{"compound": "BaSbH", "space_group": "P1, no. 1", "system": "Ge_Sb (7-fold site), substitution level 1/12", "method": "SOGGA11-X", "net spin moment of the cell [μB]": 1, "largest spin moment on one atom [μB]": 0.254}